Computed values

1. Rh–O bond scission of RhO* to Rh* + O* over Rh(111): rev-vdW-DF2 Rh-O separation at the saddle point for the dissociating bond 2.31 Å, ν‡ (magnitude of the imaginary frequency, fixed slab) 198 1/cm, q_Bader(ads) at the TS -0.58 e, change in forward activation energy on including zero-point energy -0.02 eV